Simulation summary

With PBE, we obtain for Cs₃RbPd₂C₄ [No. 8] (remark: doubtful: it includes the strain energy of another functional's geometry) a mixing energy relative to Rb₂PdC₂ and Cs₂PdC₂ in the P-3m1 structure of 3.140 meV/atom.